Calculated properties

Calculations on V_N near the interface of SiO2 and Si3N4, with SiO2 on top (interface 2, depth 2.4 Å into a-Si3N4, 3 silicon neighbors) with HISS (remark: one site in one model; the same calculation in HSE06 missed its lab check) yield a transition level above valence band of amorphous Si3N4 (+1/0) of 2.94 eV and a transition level above valence band of amorphous Si3N4 (0/-1) of 3.28 eV.